| Formula | Space group | System | Functional | Remark | Result |
|---|---|---|---|---|---|
| trigonal scandium gallium aluminum nitride (Sc₃GaAl₂N₆) | P3m1 | - | GW (G₀W₀@PBEsol) | - | calculated smallest direct gap 4.326 eV |
| monoclinic silver titanium fluoride (Ag₃TiF₇) | Cm | - | optB86b-vdW | - | calculated band gap 1.73 eV |
| orthorhombic Ag₂CdTiS₂Se₂ | Fmm2 | - | r²SCAN | - | volume 24.9 Å³/atom |
| MgScNO | Pmma | - | r²SCAN | - | volume 12.3 Å³/atom |
| trigonal manganese aluminum silicide (Mn₂AlSi₂) | P3̄m1 | - | HSE | not the ground state | elastic constant C44 5.26 GPa; largest spin moment on one atom 2.967 μB |
| rhombohedral GaSb₆P₂As₅ | R3m | - | WC | - | density of states within about 0.4 eV of the Fermi level 0.263 states/eV per atom |
| monoclinic Ga₂AlB₃N₂As₄ | Cm | - | r²SCAN | - | volume 14.6 Å³/atom |
| Ba3Sc2O6 | I4/mmm | - | GGA-PBEsol | - | calculated smallest direct gap 2.079 eV |
| hexagonal lanthanum copper antimonide (LaCuSb) | P6₃/mmc | - | GGA-PBEsol | - | energy of formation -0.80 eV/atom |
| monoclinic Al₄Ga₄P₃As₄Sb | Pm | - | GGA-PBEsol | - | volume 22.5 Å³/atom |
| tetragonal Sr₂CaBN₃ | P4/mmm | - | DFT-LDA | - | mean electron mass 0.29 m_e |
| monoclinic cesium potassium sodium hydride (CsKNa₃H₅) | Cm | - | PET-MAD-S 1.6 (machine-learned potential) | - | volume 19.9 Å³/atom |
| orthorhombic Mg₂Cd₃S₄Se | Imm2 | - | WC | - | hole mass (harmonic mean over directions) 0.445 m_e |
| KNO₃-III | - | +1% biaxial strain in the (10-10) plane | WC | - | calculated band gap 3.05 eV |
| LaAlPAs | R3m | - | HSE | - | calculated smallest direct gap 1.957 eV; hole mass (harmonic mean over directions) 0.341 m_e |
| KLiMg2Bi2 | P4mm | - | GGA-PBEsol | - | energy of formation -0.41 eV/atom |
| Cd3Se2Te | Imm2 | - | DFT-LDA | - | calculated smallest direct gap 0.323 eV |
| rhombohedral cadmium zinc telluride (CdZnTe₂) | R3m | - | HSE | - | calculated band gap 1.63 eV |
| trigonal magnesium cadmium zinc selenide (MgCdZnSe₃) | P3m1 | - | GGA-PBEsol | - | volume 25.5 Å³/atom |
| rhombohedral zirconium carbide (Zr₃C₂) | R3̄m | - | r²SCAN | - | calculated band gap 0.00 eV |
| tetragonal barium cadmium titanium selenide (BaCdTiSe₄) | P4/nbm | - | DD-r²SCANH | - | calculated smallest direct gap 3.386 eV |
| Ti3C | Immm | - | GGA-PBEsol | - | energy of formation -0.47 eV/atom |
| Ta3GaC | Cmcm | - | r²SCAN | without LO-TO splitting | top optical phonon 718 cm-1 |
| orthorhombic Ba₂Pd₂SiGe₅ | Amm2 | +2.4% shear strain between [010] and [100] | HISS | - | calculated band gap 0.00 eV |